Relaxed structures from a DFT study of OH adsorbed on Si-terminated Mo3Si(110) precovered with 17.7 Si per nm²

They can include metastable forms and reference structures, such as a clean host or a free molecule. Learned potentials proposed many of the starting structures, and made any amorphous part.

A slab (HMo48OSi48), relaxed in rev-vdW-DF2 with the first 32 atoms held:
98
Lattice="11.9807 0 0 -3.9936 11.2955 0 0 0 25" pbc="T T F"
Si 5.99 0 6
Si 9.984 1.412 6
Si 1.997 2.824 6
Si 5.99 4.236 6
Si -1.997 5.648 6
Si 1.997 7.06 6
Si 5.99 8.472 6
Si -1.997 9.884 6
Mo 0.499 0.706 6.865
Mo 3.494 0.706 6.865
Mo -0.499 3.53 6.865
Mo 8.486 3.53 6.865
Mo 4.493 6.354 6.865
Mo 7.488 6.354 6.865
Mo 0.499 9.178 6.865
Mo 3.494 9.178 6.865
Mo 7.987 0.706 7.729
Mo 5.99 2.118 7.729
Mo 3.994 3.53 7.729
Mo 1.997 4.942 7.729
Mo 0 6.354 7.729
Mo -1.997 7.766 7.729
Mo 7.987 9.178 7.729
Mo 5.99 10.589 7.729
Mo 1.498 2.118 8.594
Mo 10.483 2.118 8.594
Mo 6.489 4.942 8.594
Mo 9.485 4.942 8.594
Mo 2.496 7.766 8.594
Mo 5.491 7.766 8.594
Mo -1.498 10.589 8.594
Mo 1.498 10.589 8.594
Si -0.012 4.222 9.448
Si 3.992 9.857 9.446
Si 0.004 0.011 9.464
Si 3.972 1.399 9.46
Si 8.002 2.846 9.464
Si 4.01 5.657 9.46
Si 7.97 7.041 9.474
Si 0.009 8.49 9.456
Mo 9.458 0.654 10.295
Mo 6.528 0.753 10.278
Mo 5.462 3.479 10.282
Mo 2.528 3.576 10.301
Mo 1.459 6.289 10.272
Mo -1.467 6.419 10.294
Mo -2.554 9.132 10.291
Mo 6.524 9.208 10.316
Mo 1.969 0.694 11.204
Mo 0.001 2.137 11.176
Mo 10.004 3.562 11.179
Mo 7.998 4.952 11.211
Mo 5.999 6.351 11.235
Mo 3.986 7.733 11.186
Mo 2.002 9.193 11.154
Mo 0.004 10.608 11.177
Mo -0.438 7.85 12.119
Mo 4.438 10.445 12.108
Mo 4.408 2.052 12.165
Mo 7.583 2.15 12.169
Mo 0.475 4.859 12.183
Mo 3.539 5.02 12.176
Mo 8.43 7.739 12.217
Mo 7.52 10.679 12.227
Si 1.881 7.006 12.594
Si 6.087 0.125 12.709
Si 9.924 1.285 12.723
Si 2.02 2.909 12.736
Si 5.907 4.094 12.711
Si -1.893 5.77 12.672
Si -1.99 9.767 12.656
Si 6.06 8.514 12.764
Si 0.768 9.625 13.485
Si 3.248 0.437 13.588
Si 0.573 1.143 13.633
Si -0.913 3.182 13.592
Si 7.272 5.867 13.596
Si 3.282 8.835 13.598
Si 8.673 3.791 13.673
Si 4.82 6.543 13.676
Si 8.052 0.574 14.331
Si 5.971 2.131 14.347
Si 3.858 3.531 14.396
Si 2.165 5.351 14.352
Si 5.937 10.436 14.358
Si 8.435 9.714 14.454
Si -1.659 6.392 14.914
Si -0.272 8.248 15.044
Si 8.097 7.479 15.089
Si 0.126 4.537 15.16
Si 1.734 2.514 15.325
Si 6.003 4.38 15.332
Si 2.011 7.595 15.286
Si 5.687 8.156 15.328
Si 1.933 11.171 15.297
Si -1.409 10.439 15.518
O 2.621 7.788 16.809
H 3.601 7.827 16.866

A slab (HMo48OSi48), relaxed in rev-vdW-DF2 with the first 32 atoms held:
98
Lattice="11.9807 0 0 -3.9936 11.2955 0 0 0 25" pbc="T T F"
Si 5.99 0 6
Si 9.984 1.412 6
Si 1.997 2.824 6
Si 5.99 4.236 6
Si -1.997 5.648 6
Si 1.997 7.06 6
Si 5.99 8.472 6
Si -1.997 9.884 6
Mo 0.499 0.706 6.865
Mo 3.494 0.706 6.865
Mo -0.499 3.53 6.865
Mo 8.486 3.53 6.865
Mo 4.493 6.354 6.865
Mo 7.488 6.354 6.865
Mo 0.499 9.178 6.865
Mo 3.494 9.178 6.865
Mo 7.987 0.706 7.729
Mo 5.99 2.118 7.729
Mo 3.994 3.53 7.729
Mo 1.997 4.942 7.729
Mo 0 6.354 7.729
Mo -1.997 7.766 7.729
Mo 7.987 9.178 7.729
Mo 5.99 10.589 7.729
Mo 1.498 2.118 8.594
Mo 10.483 2.118 8.594
Mo 6.489 4.942 8.594
Mo 9.485 4.942 8.594
Mo 2.496 7.766 8.594
Mo 5.491 7.766 8.594
Mo -1.498 10.589 8.594
Mo 1.498 10.589 8.594
Si 0.003 4.23 9.449
Si 0.008 0.012 9.465
Si 3.975 1.395 9.462
Si 7.992 2.844 9.468
Si 4.006 5.652 9.464
Si 7.972 7.034 9.471
Si 0.006 8.48 9.45
Si 3.983 9.854 9.453
Mo 6.528 0.75 10.289
Mo 9.453 0.658 10.281
Mo 5.46 3.467 10.283
Mo 2.537 3.567 10.317
Mo 1.48 6.288 10.291
Mo -1.467 6.405 10.297
Mo -2.554 9.141 10.284
Mo 6.521 9.21 10.305
Mo 10.008 3.539 11.134
Mo 1.978 0.697 11.216
Mo 0.007 2.137 11.164
Mo 8.001 4.931 11.226
Mo 5.991 6.337 11.194
Mo 3.982 7.718 11.202
Mo 1.989 9.165 11.164
Mo 0 10.589 11.169
Mo -0.472 7.823 12.106
Mo 4.439 10.465 12.104
Mo 4.424 2.021 12.175
Mo 7.579 2.165 12.202
Mo 0.475 4.873 12.19
Mo 8.43 7.737 12.178
Mo 7.526 10.686 12.225
Mo 3.551 4.992 12.255
Si 6.089 0.103 12.721
Si 9.93 1.297 12.695
Si 2.012 2.911 12.742
Si 5.902 4.102 12.683
Si -1.942 5.732 12.678
Si 1.846 7.026 12.677
Si 6.062 8.545 12.74
Si -1.993 9.754 12.666
Si 7.165 6.022 13.536
Si 0.756 9.574 13.476
Si 3.253 0.403 13.577
Si 0.562 1.123 13.637
Si -0.821 3.19 13.589
Si 4.774 6.644 13.638
Si 3.283 8.869 13.552
Si 8.842 3.687 13.705
Si 8.047 0.613 14.342
Si 5.801 2.083 14.44
Si 3.72 3.366 14.441
Si 5.904 10.416 14.37
Si 2.315 5.518 14.471
Si 8.402 9.711 14.451
Si -1.478 6.422 14.85
Si 6.895 4.12 15.064
Si 0.259 4.602 15.111
Si 8.218 7.458 15.075
Si -0.145 8.29 15.169
Si 1.954 11.112 15.305
Si 1.6 2.429 15.403
Si 5.757 8.093 15.357
Si 2.298 7.792 15.476
Si -1.441 10.427 15.49
O 6.645 4.798 16.566
H 6.093 4.29 17.186

A slab (HMo48OSi48), relaxed in rev-vdW-DF2 with the first 32 atoms held:
98
Lattice="11.9807 0 0 -3.9936 11.2955 0 0 0 25" pbc="T T F"
Si 5.99 0 6
Si 9.984 1.412 6
Si 1.997 2.824 6
Si 5.99 4.236 6
Si -1.997 5.648 6
Si 1.997 7.06 6
Si 5.99 8.472 6
Si -1.997 9.884 6
Mo 0.499 0.706 6.865
Mo 3.494 0.706 6.865
Mo -0.499 3.53 6.865
Mo 8.486 3.53 6.865
Mo 4.493 6.354 6.865
Mo 7.488 6.354 6.865
Mo 0.499 9.178 6.865
Mo 3.494 9.178 6.865
Mo 7.987 0.706 7.729
Mo 5.99 2.118 7.729
Mo 3.994 3.53 7.729
Mo 1.997 4.942 7.729
Mo 0 6.354 7.729
Mo -1.997 7.766 7.729
Mo 7.987 9.178 7.729
Mo 5.99 10.589 7.729
Mo 1.498 2.118 8.594
Mo 10.483 2.118 8.594
Mo 6.489 4.942 8.594
Mo 9.485 4.942 8.594
Mo 2.496 7.766 8.594
Mo 5.491 7.766 8.594
Mo -1.498 10.589 8.594
Mo 1.498 10.589 8.594
Si 0.003 4.229 9.449
Si 0.008 0.012 9.464
Si 3.975 1.395 9.461
Si 7.991 2.843 9.469
Si 4.006 5.652 9.464
Si 7.972 7.034 9.47
Si 0.006 8.48 9.45
Si 3.982 9.854 9.453
Mo 6.527 0.749 10.29
Mo 9.453 0.658 10.28
Mo 5.462 3.467 10.284
Mo 2.536 3.567 10.317
Mo 1.48 6.288 10.292
Mo -1.465 6.404 10.298
Mo -2.553 9.141 10.285
Mo 6.522 9.211 10.304
Mo 10.007 3.538 11.133
Mo 1.977 0.695 11.214
Mo 0.007 2.135 11.165
Mo 8.001 4.931 11.221
Mo 5.991 6.337 11.194
Mo 3.982 7.718 11.202
Mo 1.988 9.164 11.165
Mo -0.002 10.585 11.169
Mo -0.472 7.819 12.112
Mo 4.437 10.468 12.102
Mo 4.421 2.019 12.165
Mo 7.575 2.168 12.209
Mo 0.474 4.871 12.189
Mo 8.43 7.736 12.175
Mo 7.526 10.685 12.232
Mo 3.554 4.99 12.252
Si 6.085 0.104 12.723
Si 9.927 1.3 12.693
Si 2.012 2.908 12.739
Si 5.904 4.101 12.686
Si -1.947 5.729 12.676
Si 1.849 7.022 12.679
Si 6.063 8.549 12.738
Si -1.993 9.753 12.671
Si 7.167 6.023 13.534
Si 3.288 8.872 13.549
Si 0.76 9.571 13.476
Si 3.256 0.402 13.573
Si 0.554 1.131 13.638
Si -0.837 3.196 13.59
Si 4.774 6.647 13.633
Si 8.825 3.698 13.717
Si 8.038 0.616 14.341
Si 5.807 2.103 14.449
Si 3.715 3.355 14.437
Si 5.903 10.437 14.367
Si 2.34 5.524 14.478
Si 8.4 9.71 14.46
Si -1.431 6.411 14.837
Si 6.877 4.142 15.094
Si 0.282 4.593 15.101
Si 8.246 7.451 15.068
Si -0.137 8.3 15.181
Si 5.751 8.122 15.334
Si 1.942 11.131 15.306
Si 1.605 2.418 15.414
Si 2.308 7.802 15.478
Si -1.442 10.433 15.49
O 6.507 4.732 16.597
H 6.611 5.693 16.746

A slab (HMo48OSi48), relaxed in rev-vdW-DF2 with the first 32 atoms held:
98
Lattice="11.9807 0 0 -3.9936 11.2955 0 0 0 25" pbc="T T F"
Si 5.99 0 6
Si 9.984 1.412 6
Si 1.997 2.824 6
Si 5.99 4.236 6
Si -1.997 5.648 6
Si 1.997 7.06 6
Si 5.99 8.472 6
Si -1.997 9.884 6
Mo 0.499 0.706 6.865
Mo 3.494 0.706 6.865
Mo -0.499 3.53 6.865
Mo 8.486 3.53 6.865
Mo 4.493 6.354 6.865
Mo 7.488 6.354 6.865
Mo 0.499 9.178 6.865
Mo 3.494 9.178 6.865
Mo 7.987 0.706 7.729
Mo 5.99 2.118 7.729
Mo 3.994 3.53 7.729
Mo 1.997 4.942 7.729
Mo 0 6.354 7.729
Mo -1.997 7.766 7.729
Mo 7.987 9.178 7.729
Mo 5.99 10.589 7.729
Mo 1.498 2.118 8.594
Mo 10.483 2.118 8.594
Mo 6.489 4.942 8.594
Mo 9.485 4.942 8.594
Mo 2.496 7.766 8.594
Mo 5.491 7.766 8.594
Mo -1.498 10.589 8.594
Mo 1.498 10.589 8.594
Si 4.004 5.661 9.442
Si 3.986 9.861 9.443
Si -0.002 0.005 9.462
Si 3.978 1.396 9.476
Si 8.002 2.84 9.457
Si -0.004 4.244 9.457
Si 7.966 7.036 9.459
Si 0.007 8.484 9.453
Mo 6.525 0.745 10.29
Mo 9.455 0.655 10.292
Mo 5.463 3.474 10.281
Mo 2.526 3.58 10.294
Mo 1.452 6.315 10.313
Mo -1.467 6.423 10.303
Mo -2.562 9.13 10.281
Mo 6.518 9.205 10.329
Mo 3.976 7.746 11.149
Mo 1.971 0.69 11.194
Mo 0.006 2.141 11.151
Mo 10.005 3.545 11.172
Mo 7.978 4.936 11.186
Mo 5.986 6.362 11.213
Mo 1.986 9.168 11.174
Mo -0.005 10.569 11.177
Mo 3.552 5.091 12.055
Mo 4.473 10.442 12.093
Mo 4.383 2.078 12.18
Mo 7.589 2.164 12.157
Mo 0.48 4.868 12.234
Mo -0.46 7.815 12.165
Mo 8.394 7.753 12.184
Mo 7.518 10.697 12.223
Si -1.958 5.733 12.64
Si -2.027 9.767 12.639
Si 6.098 0.149 12.734
Si 9.944 1.327 12.716
Si 2.052 2.95 12.693
Si 5.871 4.117 12.705
Si 1.907 6.988 12.768
Si 5.99 8.446 12.786
Si 3.399 0.294 13.505
Si 0.858 9.541 13.512
Si 7.392 5.844 13.56
Si 3.283 8.88 13.57
Si 0.549 1.153 13.656
Si -0.821 3.171 13.717
Si 8.761 3.735 13.684
Si 4.885 6.308 13.808
Si 8.055 0.661 14.314
Si 5.861 2.266 14.408
Si 2.326 5.022 14.365
Si 8.284 9.542 14.369
Si 5.888 10.438 14.353
Si 3.49 2.888 14.684
Si -1.334 6.577 14.711
Si 8.25 7.345 15.149
Si 0.122 4.713 15.197
Si 6.055 4.578 15.276
Si 2.505 7.394 15.312
Si 0.06 8.322 15.333
Si -1.532 10.253 15.293
Si 1.963 11.243 15.286
Si 5.699 8.108 15.351
Si 1.983 1.239 15.643
O 1.161 1.681 17.012
H 0.752 2.571 16.972
